{"compound": "orthorhombic Al7P6As", "space_group": "Imm2, No. 44", "system": "Mg_Al (site 1 of 4), 1 out of 14", "method": "DD-RSH-CAM", "remark": "doubtful", "net spin moment of the cell [μB]": 0.000, "largest spin moment on one atom [μB]": 0.000}
{"compound": "orthorhombic Al2MgO4", "space_group": "Cmcm, No. 63", "system": "Ti_Al, 1 out of 12", "method": "PBEsol", "net spin moment of the cell [μB]": 1, "largest spin moment on one atom [μB]": 0.662}
{"compound": "monoclinic Co3YO6", "space_group": "C2/m, No. 12", "system": "Mn_Co (site 1 of 2), 1 out of 9", "method": "r²SCAN+rVV10", "remark": "doubtful: the cell isn't fully relaxed", "net spin moment of the cell [μB]": 10, "largest spin moment on one atom [μB]": 2.777}
{"compound": "α-MoNiO4", "system": "Nb_Mo (site 2 of 2), doped with 25% niobium", "method": "PBEsol", "net spin moment of the cell [μB]": 7, "largest spin moment on one atom [μB]": 1.514}
{"compound": "rhombohedral LaK2RbBr6", "space_group": "R3, No. 146", "system": "neutral V_La, supercell of 40 atoms", "method": "r2SCAN", "net spin moment of the cell [μB]": 3, "largest spin moment on one atom [μB]": 0.443}
{"compound": "monoclinic NbAgCs2Se4", "space_group": "C2/c, No. 15", "system": "Sb_Se, 1 out of 16", "method": "SCAN+rVV10", "net spin moment of the cell [μB]": 1.003, "largest spin moment on one atom [μB]": 0.262}
{"compound": "monoclinic TiBa2O4", "space_group": "P2_1/c, No. 14", "system": "Rb_Ba (6-fold site), 1 out of 8", "method": "MS-B86bl", "net spin moment of the cell [μB]": 1, "largest spin moment on one atom [μB]": 0.406}
{"compound": "orthorhombic Pb3O4", "space_group": "Pbam, No. 55", "system": "Ta_Pb (site 1 of 2), 1 out of 12", "method": "r2SCAN", "remark": "doubtful", "net spin moment of the cell [μB]": 0.333, "largest spin moment on one atom [μB]": 0.062}
{"compound": "monoclinic ordered Sc0.5In0.5N", "space_group": "C2/c, No. 15", "system": "Si_N (next to 3 In and 3 Sc), 1 out of 16", "method": "HSE06", "remark": "doubtful", "net spin moment of the cell [μB]": 0.500, "largest spin moment on one atom [μB]": 0.136}
{"compound": "ilmenite-type TiZnO3", "system": "As_Ti, 1 out of 8", "method": "r2SCAN", "net spin moment of the cell [μB]": 1, "largest spin moment on one atom [μB]": 0.181}
{"compound": "tetragonal BaO2", "system": "Sc_Ba, doped with 8.33% scandium", "method": "PBEsol", "net spin moment of the cell [μB]": 1, "largest spin moment on one atom [μB]": 0.542}
{"compound": "tetragonal Np2Se5", "space_group": "P4_2/nmc, No. 137", "system": "neutral V_Se (4-fold site), supercell of 28 atoms", "method": "PBEsol", "remark": "doubtful", "net spin moment of the cell [μB]": 28}
{"compound": "trigonal Ga2V3TaC2", "space_group": "P3m1, No. 156", "system": "Fe_V (site 1 of 3), doped with 8.33% iron", "method": "PBEsol", "remark": "doubtful", "net spin moment of the cell [μB]": 1.329}
{"compound": "Ba2UZnO6", "space_group": "Fm-3m", "system": "neutral U vacancy, 40-atom cell", "method": "PBEsol", "remark": "doubtful: the moment doesn't fit the electron count, so bands are partly filled on this k-mesh", "net spin moment of the cell [μB]": 0.681, "largest spin moment on one atom [μB]": 0.050}
{"compound": "orthorhombic Mn3Cs2Te4", "space_group": "Ibam, No. 72", "system": "Bi_Te, 1 out of 16", "method": "MS-PBEl", "remark": "not the ground state", "net spin moment of the cell [μB]": 59, "largest spin moment on one atom [μB]": 4.432}
{"compound": "half-Heusler RhZrSb", "system": "Pb_Sb, doped with 25% lead", "method": "PBEsol", "remark": "doubtful", "net spin moment of the cell [μB]": 0.287, "largest spin moment on one atom [μB]": 0.041}